First-principles data

HSE06 gives CsSeS (P-1) a calculated band gap of 1.64 eV.
GW (G0W0 from r2SCAN) predicts that spinel zinc indate (Fd-3m) has a calculated band gap of 3.27 eV.
HSE06 predicts that Ti3RhBa4O12 (P3m1) has a calculated band gap of 0.00 eV.
HSE06 gives Ba3CrS5 (P63/mcm) a calculated band gap of 0.00 eV.
HSE06 predicts that Ag2HgGeTe2S2 (C2) has a calculated band gap of 0.86 eV.
HSE06 gives NpO(AsO4) (C2/c) a calculated band gap of 3.30 eV.
HSE06 predicts that O2PdF5 (P1) has a calculated band gap of 1.56 eV.
r2SCAN gives RhSbSe (Pca21) a calculated band gap of 0.82 eV.
HSE06 predicts that DyNa2SbTe4 (P2/m) (remark: 4f levels left out) has a calculated band gap of 1.40 eV.
r2SCAN predicts that Cu2SrKF8 (I-4) has a calculated band gap of 0.00 eV.
HSE06 gives WAmSrNaO6 (Cm) a calculated band gap of 3.05 eV.
HSE06 gives RuCu2BiO6 (C2/c) a calculated band gap of 1.73 eV.
HSE06 gives C26H32N2O2 (P1) a calculated band gap of 3.25 eV.
HSE06 gives Ba2BiPtO6 (Fm-3m) a calculated band gap of 0.00 eV.
HSE06 predicts that RhTl3F7 (P1) has a calculated band gap of 0.82 eV.
HSE06 predicts that Co3SnP4O16 (Pm) has a calculated band gap of 1.63 eV.